DFT results

Formula	Symmetry	Case	Functional	Result
cubic dititanium carbide	-	Y-for-Ti substitution (Y_Ti), x_Y = 12.5%	HISS	average DOS within approximately ±0.4 eV of the Fermi level 0.393 states/eV per atom
TaVW₄	No. 123	-	GGA-PBEsol	K_0 282 GPa
ordered Pd₃Te₀.₅Se₃.₅	No. 8	-	r²SCAN+D3(BJ)	average DOS within approximately ±0.4 eV of the Fermi level 0.405 states/eV per atom; mixing energy relative to Pd₃Te₄ and Pd₃Se₄ in the R3̄m structure 4.007 meV atom⁻¹
Nb₆SnPb	No. 200	-	GGA-PBEsol	average DOS within approximately ±0.4 eV of the Fermi level 1.165 states/eV per atom; maximum phonon frequency at Γ (simulation cell) 202.1 cm⁻¹; mixing energy relative to Nb₃Sn and Nb₃Pb in the Pm3̄n structure -1.803 meV atom⁻¹